* MnCuK2F6 in No. 225: DFT-PBEsol calculated band-gap energy 0.00 eV
* alpha-SnCN2H5I3 in Amm2, +3% uniaxial strain along [010]: PBEsol+D3(BJ) calculated band-gap energy 0.73 eV
* Al2B2N3As in No. 25, under an applied pressure of 4 GPa: HSE06@PBE calculated band-gap energy 1.36 eV
* Ta3N5 in No. 44, ε_biax = +3% in the (001) plane, all other strains zero: HSE06@PBE calculated band-gap energy 2.52 eV